DFT results

* barium calcium gallium fluoride BaCaGaF7 (P2/c, #13), free holes: r2SCAN+SOC (remark: The holes are so heavy that they may hop rather than move in bands, which the calculation assumes) maximum power factor divided by relaxation time at 300 K 1.5 ×10¹⁰ W/(m K² s), maximum power factor divided by relaxation time at 600 K 1.2 ×10¹⁰ W/(m K² s), maximum power factor divided by relaxation time at 900 K 1.8 ×10¹⁰ W/(m K² s)
* kyawthuite (BiSbO4), free holes: HSE06+SOC maximum power factor divided by relaxation time at 300 K 26 ×10¹⁰ W/(m K² s), maximum power factor divided by relaxation time at 600 K 35 ×10¹⁰ W/(m K² s), maximum power factor divided by relaxation time at 900 K 38 ×10¹⁰ W/(m K² s)
* MgS (R3m), holes: HSE06+SOC maximum power factor divided by relaxation time at 300 K 7.4 ×10¹⁰ W/(m K² s), maximum power factor divided by relaxation time at 600 K 23 ×10¹⁰ W/(m K² s)
* NbO2I (Pnma, #62), free holes: HSE06+SOC maximum power factor divided by relaxation time at 300 K 13 ×10¹⁰ W/(m K² s), maximum power factor divided by relaxation time at 600 K 30 ×10¹⁰ W/(m K² s), maximum power factor divided by relaxation time at 900 K 46 ×10¹⁰ W/(m K² s)